DFT results

Crystal  Space group  Case  Functional  Volume [Å³ per atom]
monoclinic ordered ZnSe0.75Te0.25  Cm, monoclinic  -  LDA  23.0
AuNaTe4  P2/c  -  r2SCAN  33.5
monoclinic NiPtGe2  P2_1/c, monoclinic  -3.6% uniaxial strain along [001]  CHGNet 0.3.0 (machine-learned potential)  15.5
VSnS4  P3m1  +1% biaxial strain in the (0001) plane  PET-OMat-S+D3(BJ) (machine-learned potential)  20.2